DFT results

When the reaction cyclo[C(CH)CH(O)CHCCCH]* → CHCCHCCCHCHO* on Ru(10-11) is calculated with RPBE//rev-vdW-DF2 (remark: not checked against measurements), the ΔEr (each adsorbed species calculated separately) is -0.74 eV. We ran optB88-vdW//r²SCAN+rVV10 on the reaction BuCHCH2 → C6H11* + H* (by C-H scission; BuCHCH2 = 1-hexene) on bare Mo(110) (1.12 nm² cell) (remark: not checked against measurements) and found that its reaction energy from the separated reactants to the adsorbed products is -2.38 eV.